First-principles data

According to HSE, substitutional Te on the S site (site 2 of 3) in CuLa3SiS7 (P6_3, No. 173) (1 in 14) (remark: doubtful: it includes the strain energy of another functional's geometry) has a substitution energy of 1.49 eV.

According to r²SCAN, substitutional Hf on the Ta site (next to 8 W) in IrW3Ta4 (Pmmm, No. 47) (6.25% Hf) has a lattice constant a of 3.242 Å, a lattice constant b of 4.551 Å, a lattice constant c of 9.049 Å, a mean distance from the doped site to its 8 nearest neighbours of 2.830 Å and a change in volume per atom of 0.461 %.

According to AM05, substitutional Mn on the Au site (next to 9 Au and 3 Sn) in SnAu5 (R32, No. 155) (1 in 20) has a spin polarisation near the Fermi level of -15.64 % and a largest spin moment on one atom of 3.989 μB.

At the HSE level, a neutral Sb-on-Te antisite defect in USbTe (P4/nmm, No. 129) (24-atom cell) shows a density of states within about 0.4 eV of the Fermi level of 0.346 states/eV per atom, a spin polarisation near the Fermi level of 42.43 %, a net spin moment of the cell of 20.02 μB and a largest spin moment on one atom of 2.668 μB.

At the EAM (force field) level, Cu2Ag3Co (C2/m, No. 12) shows a volume of 14.7 Å³/atom.

At the GGA-PBEsol level, a slab cut parallel to the (001) plane of Ga2Ni2Sr (about 9 Å thick (on the ordered crystal's own axes), with Au for the outermost Ni) shows a mean distance to the nearest neighbour of 2.514 Å, a height between the outermost atoms of 9.144 Å and a distance from a replaced site to the nearest atom of the rest of the film of 2.512 Å.

According to GGA-PBEsol, Ag3Pd3CaSr2Ba3 (C2, No. 5) has a longitudinal speed of sound in a polycrystal of 3.040 km/s, a transverse speed of sound in a polycrystal of 1.627 km/s and an elastic Debye temperature of 175.9 K.

At the GGA-PBEsol level, Al2LaCaSi2 (C2/m, No. 12) shows a volume of 22.0 Å³/atom.